{"formula": "La2Cu", "sg": "Cmcm", "xc": "DFT-r2SCAN", "net spin moment [Bohr magnetons per atom]": 0.00}
{"formula": "Cs2LiAmCl6", "sg": "Fm-3m", "xc": "r²SCAN+rVV10", "net spin moment [Bohr magnetons per atom]": 0.60}
{"formula": "NiSc2B4O10", "sg": "P2_1/c, monoclinic", "xc": "r²SCAN+U", "net spin moment [Bohr magnetons per atom]": 0.12}
{"formula": "FeIr6Ga", "sg": "P4/mmm, tetragonal", "xc": "DFT-r2SCAN", "net spin moment [Bohr magnetons per atom]": 0.44}
{"formula": "Y9In3O2", "sg": "P-3m1, trigonal", "xc": "DFT-r2SCAN", "net spin moment [Bohr magnetons per atom]": 0.23}
{"formula": "Fe3Ni4Pt4", "sg": "Immm, orthorhombic", "xc": "DFT-r2SCAN", "net spin moment [Bohr magnetons per atom]": 1.27}
{"formula": "Mn4FeRh5", "sg": "P4/mmm, tetragonal", "xc": "DFT-r2SCAN", "net spin moment [Bohr magnetons per atom]": 2.16}
{"formula": "K2MoCl4F2", "sg": "P-1, triclinic", "xc": "r²SCAN+U", "net spin moment [Bohr magnetons per atom]": 0.00}
{"formula": "Co3Ni", "sg": "I4/mmm", "xc": "DFT-r2SCAN", "net spin moment [Bohr magnetons per atom]": 1.56}
{"formula": "Pt2VS6", "sg": "P-1", "xc": "r²SCAN+rVV10", "net spin moment [Bohr magnetons per atom]": 0.11}
{"formula": "La4MnOS6", "sg": "P6_3mc, hexagonal", "xc": "DFT-r2SCAN", "net spin moment [Bohr magnetons per atom]": 0.00}
{"formula": "Ti3Pt4Cu", "sg": "Pmma", "xc": "DFT-r2SCAN", "net spin moment [Bohr magnetons per atom]": 0.00}
{"formula": "Ag2NiVSe4", "sg": "P-42m, tetragonal", "xc": "r²SCAN+rVV10", "net spin moment [Bohr magnetons per atom]": 0.00}
{"formula": "Mo4MnSi3", "sg": "I4/mcm, tetragonal", "xc": "DFT-r2SCAN", "net spin moment [Bohr magnetons per atom]": 0.00}
{"formula": "NbFeB", "sg": "Pmma, orthorhombic", "xc": "DFT-r2SCAN", "net spin moment [Bohr magnetons per atom]": 0.00}
{"formula": "Zn4InSe5", "sg": "R3m, rhombohedral", "xc": "r²SCAN+rVV10", "net spin moment [Bohr magnetons per atom]": 0.00}